Simulation summary

Compound, Symmetry, System, Method, Remark, Result
baddeleyite-type HfO2, -, "Ni on the Hf site (Ni_Hf), 0 charge state, S = 1, near-C1 symmetry", HSE, the ground state is unsure, combined contribution of all hafnium atoms to the net spin magnetisation -0.01 electrons; combined contribution of all nickel atoms to the net spin magnetisation 1.02 electrons; combined contribution of all oxygen atoms to the net spin magnetisation 0.99 electrons
ordered Hf0.5Zr0.5O2, Pc, "oxygen divacancy (V_O–V_O), polar orthorhombic phase, Hf and Zr in alternate (001) planes, charge +1, spin 1/2, on the O site with 1 Hf and 2 Zr at a mean 2.11 Å and the O site with 2 Hf and 2 Zr at a mean 2.19 Å, about C1 symmetry", DD-PBE0 on HSE06 geometries, -, combined contribution of all hafnium atoms to the net spin magnetisation 0.22 electrons; combined contribution of all oxygen atoms to the net spin magnetisation 0.35 electrons; combined contribution of all zirconium atoms to the net spin magnetisation 0.43 electrons
HfSiO4, I41/amd, "vacancy of O next to a vacancy of O, charge -3, spin 1/2, about C1 symmetry", DD-PBE0 on HSE06 geometries, -, combined contribution of all hafnium atoms to the net spin magnetisation 0.65 electrons; combined contribution of all oxygen atoms to the net spin magnetisation 0.23 electrons; combined contribution of all silicon atoms to the net spin magnetisation 0.12 electrons